DFT results

## Zr5CuSn3 (P63/mcm)
DFT-r2SCAN results
λ at the reflectance dip: 700 nm
dip reflectance: 45 %

## SrGeS2 (Pmc21)
DFT-r2SCAN results
m_e*: 0.41 m_e